Calculated properties

formula; space group; method; result
Lu2Zr2O7; #12; r²SCAN+rVV10; net spin moment 0.00 μB per atom
Y5Si4; #64; DFT-r2SCAN; calculated band gap E_g 0.00 eV